First-principles data

Crystal; Symmetry; Functional; Remark; Result
monoclinic cobalt monogermanide; -; r2SCAN + Boltzmann transport; this method missed its lab check; "phonon-limited resistivity at 373 K (xx, along a) 65.4 μΩ cm; phonon-limited resistivity at 373 K (yy, along b) 8.00 μΩ cm; phonon-limited resistivity at 373 K (zz) 47.0 μΩ cm; phonon-limited resistivity at 373 K (xz) 0.877 μΩ cm; phonon-limited resistivity at 373 K (averaged over directions) 18.6 μΩ cm"
Pt2W; Immm; r2SCAN + Boltzmann transport; this method missed its lab check; "phonon-limited resistivity at 373 K (along a) 11.7 μΩ cm; phonon-limited resistivity at 373 K (along b) 24.7 μΩ cm; phonon-limited resistivity at 373 K (along c) 46.5 μΩ cm; phonon-limited resistivity at 373 K (averaged over directions) 20.3 μΩ cm"